Simulation summary

We ran HSE06+D3(BJ) on LaYO2BrI in Imm2 and found that its electron effective mass is 0.60 electron masses.